| Crystal | Symmetry | Case | expt. | Functional | Remark | Result |
|---|---|---|---|---|---|---|
| Cs2 Ge3 Se8 Zn1 | P212121 | - | band gap 2.31 eV (orthorhombic) | revPBE+D3 | - | calculated least direct gap 1.31 eV |
| Ba3 Ni1 O9 Sb2 | P63mc | on the r2SCAN+D4 structure | - | PBEsol+U | on the structure from r²SCAN+D4, of the electrons alone, at long wavelengths | refractive index 2.18; birefringence 0.0513 |